{"compound": "EtSH adsorbed on dried amorphous SiO2, with strained, exposed Si and 1.4 free OH per nm²", "system": "0.69 intact molecules per nm²", "method": "RPA@PBEsol//r2SCAN+rVV10", "remark": "the same calculation in CCSD(T)-corrected RPA+rSE missed its lab check; one small patch, and a learned potential made the glass; the surface is metastable, as it has a lower form; at best metastable, as a reacted form is lower in r2SCAN+rVV10", "adsorption energy E_ads (negative = exothermic) [eV]": -0.80}